Formula	Case	Functional	Remark	Zn 2p3/2 BE (vs. E_vac of the adsorbate-free surface, one-point calibration to experiment) [eV]
hydroxyl-covered wurtzite-type ZnO(0001) bearing 5.6 bridge-bonded OH groups per square nanometer	surface Zn atom (bonded to 4 O; 1.3 Å below the adsorbate-free surface's top heavy atom; one of 2 alike) beside intact adsorbed CO2, surface concentration Γ = 0.92 nm⁻²	PBEsol ΔSCF on r2SCAN+rVV10 geometries	the slab has an unscreened polarization field; the slab's own field lowers the top's lines by roughly 0.2 eV against the substrate's; its calibration, in a metal, may not carry over; a bond of the surface opens	1024.47